Computed values

compound	symmetry	case	theory	remark	result
Ir4Ni5	I4/mmm	-	r2SCAN+rVV10	-	electronic DOS in a window of about ±0.4 eV centered on the Fermi energy 1.367 states/eV per atom
PtPd3Au2	P4/mmm	(101) surface plane, 13.6 Å thick film	DFT-PBEsol	-	surface energy σ 1.73 J m-2
Pb3SnO6	R-3	(11-20) surface plane, 5.9 Å thick film	HSEsol	-	calculated bandgap energy 2.54 eV
Ga5Al3P8	Pm	neutral P vacancy (site 3 of 8), 32 atoms per supercell	r2SCAN+rVV10	-	calculated electronic gap between occupied and empty levels 0.000 eV
Sc3Rh2Ag	P4/mmm	(110) surface plane, 4.5 Å thick film	DFT-HSE06	-	calculated bandgap energy 0.00 eV
Sn3Si5C6Ge2	R3m	N substitutional on C (site 3 of 6), with 5.56% nitrogen	DFT (LDA)	doubtful: the cells may differ in a second way, such as a distortion that only some of them made, so their differences needn't come from the stated change	electronic DOS in a window of about ±0.4 eV centered on the Fermi energy 0.144 states/eV per atom
TiZn3	P6_3/mmc	(0001) surface plane, 8.5 Å thick film	DFT-r2SCAN	-	surface energy σ 1.57 J m-2
HfSnPtS6	P312	two-dimensional (2D) nanosheet, 2 ML	r2SCAN+rVV10+SOC	-	electron affinity (EA) 5.04 eV
Ge6C	C2/m	Sb substitutional on Ge (site 5 of 6), on 1 of 24 sublattice sites	SOGGA	-	electronic DOS in a window of about ±0.4 eV centered on the Fermi energy 0.115 states/eV per atom
La2SeS	P4/mmm	-	PET-OMat-S (machine-learned potential)	-	average volume per atom 26.9 Å³/atom
Ti6In2N	P-3m1	(10-10) surface plane, 5.1 Å thick film	DFT (LDA)	doubtful: it includes the strain energy of another functional's geometry	surface energy σ 1.88 J m-2
Sc4RhPd3	P4/mmm	-	DFT (LDA)	doubtful: it includes the strain energy of another functional's geometry	formation energy from the elements -0.95 eV per atom
Ba2SrS3	Immm	(100) surface plane, 11.0 Å thick film	DFT-r2SCAN	-	surface energy σ 0.80 J m-2
WCo2Ni	I-4m2	-	DFT-PBEsol	-	net spin moment 0.25 Bohr magnetons per atom
Mn3Sb2	R-3m	-	SevenNet-l3i5 (machine-learned potential)	-	bulk modulus 99 GPa
Hf2TiPd2Ni2Sb4	P1	Ag substitutional on Ni (site 1 of 2), on 1 of 6 sublattice sites	r2SCAN+rVV10	-	electronic DOS in a window of about ±0.4 eV centered on the Fermi energy 0.381 states/eV per atom